First-principles data

At the DFT (r2SCAN) level, a S atom occupying a C lattice site adjacent to a N atom occupying a C lattice site in 4H-silicon carbide (4H polytype, charge +1, Cs symmetry, local vibrational mode: the highest of 2, in a phonon gap) (remark: its lab check passed, but had no case like this) shows a change in harmonic vibrational frequency on ¹⁵N labelling of the ¹⁴N atom of the defect of -13.3 1/cm. According to DFT (r2SCAN), Ga on a lattice site adjacent to C on a lattice site in diamond cubic silicon (charge -1, C3v symmetry, local vibrational mode: the 2nd highest of 2) has a harmonic isotope shift ν(¹³C) − ν(¹²C) for substitution of the defect C atom of -14.0 1/cm. At the DFT (r2SCAN) level, a N interstitial defect adjacent to a Ti atom occupying a Hf lattice site in baddeleyite-type hafnium oxide (charge +1, C1 symmetry, local vibrational mode: the only one) (remark: its lab check passed, but had no case like this) shows a change in harmonic vibrational frequency on ¹⁵N labelling of the ¹⁴N atom of the defect of -15.9 1/cm and a harmonic isotopic shift on replacing ¹⁶O with ¹⁸O at a site 1.43 Å from the defect's N of -14.1 1/cm. At the DFT (r2SCAN) level, an O interstitial adjacent to a La atom occupying an Al lattice site in α-alumina [R-3c] (charge +1, C1 symmetry, local vibrational mode: the only one, mainly a stretch of O-O) (remark: its lab check passed, but had no case like this) shows a harmonic wavenumber shift Δν on substituting ¹⁸O for ¹⁶O at the defect's oxygen site of -30.9 1/cm and a Δω_harm (¹⁶O → ¹⁸O, one O at 1.35 Å from the defect O) of -29.8 1/cm. According to DFT (r2SCAN), a Cu interstitial defect adjacent to an Al atom occupying a Si lattice site in low quartz (silica) (charge 0, C1 symmetry, local vibrational mode: the only one, mostly of atoms other than the defect's Al, in a phonon gap) (remark: its lab check passed, but had no case like this) has a harmonic isotopic shift on replacing ¹⁶O with ¹⁸O at a site 1.78 Å from the defect's Al of -32.3 1/cm. At the DFT (r2SCAN) level, a N interstitial in α-gallium nitride (charge +1, Cs symmetry, local vibrational mode: the highest of 2, mainly a stretch of N-N) shows a change in harmonic vibrational frequency on ¹⁵N labelling of the ¹⁴N atom of the defect of -24.7 1/cm and a change in harmonic vibrational wavenumber when one ¹⁴N lying 1.26 Å from the defect's nitrogen is replaced by ¹⁵N of -25.7 1/cm. At the DFT (r2SCAN) level, N on Si's site in beta-Si3N4 [P63/m] (charge +2, Cs symmetry, local vibrational mode: the 4th highest of 4, mostly of atoms other than the defect's N, in a phonon gap) (remark: its lab check passed, but had no case like this) shows a change in harmonic vibrational frequency on ¹⁵N labelling of the ¹⁴N atom of the defect of -0.6 1/cm.